formula; system; method; remark; energy of the separated products relative to the separated reactants [eV]
amorphous SiO₂ with 4.1×10¹⁴ OH/cm²; reaction O-H* + SiMe2(nBu)(NMe2) → O-SiMe2(nBu)* + HNMe2 (SiMe2(nBu)(NMe2) = butyl(dimethylamino)dimethylsilane), 1.45 nm² periodic slab model; r2SCAN+rVV10; "not checked against measurements; one patch of a glass that a learned potential made; the slab has a lower form"; -1.20